r2SCAN meta-GGA predicts that a (10-11) slab of Ca4Au2Ge (space group R-3m) (slab thickness = 8.6 Å) has a work function Φ of 2.63 eV.
HSE06 hybrid DFT gives a (101) slab of Nb5S4 (space group I4/m) (slab thickness = 12.5 Å) a work function Φ of 3.65 eV.